MoO7ScV (space group P-1, No. 2) by r2SCAN+rVV10 => mass density 3.34 g/cc, energy above the lowest-energy combination of other phases 24 meV per atom, E_coh per atom 6.23 eV/atom
Al3Ca2Mn(20-21) surface (space group P6_3/mmc, No. 194) by r2SCAN => electron work function 3.28 eV
Ru2B3 (space group P63/mmc) by r2SCAN+DMFT at 600 K with a fixed double counting, paramagnetic => energy gap from paramagnetic DMFT 0.0 eV, DMFT mass enhancement 1.11, Sommerfeld coefficient γ per formula unit from DMFT 2.2 mJ/(mol K²), largest single-axis instantaneous local moment from dynamical mean-field theory 1.49 μ_B, largest dynamically screened local magnetic moment along a single axis in the paramagnetic phase (DMFT) 0.05 μ_B
magnesium metagermanate (space group C2/m, No. 12) by DD-RSH-CAM with spin-orbit coupling => computed DD-RSH-CAM E_g(min. direct) − E_g(fundamental) 0.00 eV
CoGa2Se3 (space group C2/m) by r2SCAN+rVV10 => E_form -0.37 eV/atom
CoFeLi4S4 (space group Pc, No. 7) by r2SCAN => mean atomic volume 17.2 Å^3/atom
Ba3InP4W (space group P2_1/c, No. 14) by r2SCAN => mean atomic volume 33.0 Å^3/atom
GeNi9 (space group P-1, No. 2) by r2SCAN => mass density 9.29 g/cc, energy above the lowest-energy combination of other phases 31 meV per atom, E_coh per atom 4.64 eV/atom, Fermi-level density of states 1.14 per eV per atom
Mg5Se3 (space group P4/nmm) by r2SCAN+rVV10 => E_form -1.08 eV/atom
manganese titanate(10-14) surface (space group R3c, No. 161) by r2SCAN+U => surface energy 1.28 J m-2
CrGa4N4V7 (space group P-3m1, No. 164) by r2SCAN => compression modulus 166 GPa
Co4Ge4MgMo3(111) surface (space group P-43m, No. 215), spin polarisation off by r2SCAN+rVV10 => surface energy 2.45 J m-2
Ba2NiO5Pd (space group Pmma, No. 51) by r2SCAN+U => E_form -1.83 eV/atom
AlBF4S (space group P2_1/c, No. 14) by r2SCAN+rVV10 => mean atomic volume 13.6 Å^3/atom
SbSc2Te3 (space group C2/m, No. 12) by r2SCAN+rVV10 (remark: the magnetic order is undecided) => largest atomic magnetic moment 0.15 μ_B, μ_0M_s 0.00 T, abs(P(E_F)) 0.00 %, magnetic energy difference ΔE = E_other − E_FM (lowest-energy other order) -3 meV per magnetic atom
iron(II) sulfide (space group P4/nmm, No. 129) by PBEsol => compression modulus 41 GPa; vs measured: FeS (troilite, P-62c): bulk modulus 82 GPa (single crystal, diamond-anvil XRD)